Simulation summary

Q: What does HSE06 on r2SCAN+rVV10 geometries give for a free-standing (110) film of 6 cation layers cut from tetragonal (P42/nmc) Hf0.5Zr0.5O2 (indexed on a 3.6 × 3.6 × 5.2 Å cell, Hf and Zr in alternate planes, with 2 × (O replaced by 2 F) on each face per 26 Å² cell) (remark: not checked against measurements; it may have no barrier to the lower form; only metastable; the k-mesh can miss a band edge)?
A: The ionisation energy (mean of both faces) is 8.83 eV, the electron affinity (mean of both faces) is 2.92 eV and the calculated band gap (counting any surface states) is 5.9 eV.

Task: estimate the r2SCAN+rVV10 result for an isolated slab with 6 metal-atom layers built from bulk ferroelectric Pca21 HfO2 in the (010) orientation (c as the polar axis, uptake of 1 H2O per surface in a 26 Å² cell) (remark: the same calculation in HSE06 missed its lab check; sensitive to the arrangement of H; the k-mesh can miss a band edge).
Answer: ionisation energy (from the bulk band edge, mean of both faces) 6.97 eV